DFT results

PBE predicts that MnNi3C in Pm-3m has a total magnetic moment per atom of 1.1 μ_B/atom.

DD-r²SCANH predicts that MgSiF6 in P42nm has an excess of the smallest direct bandgap over the fundamental bandgap at the DD-r2SCANH level of 0.00 eV.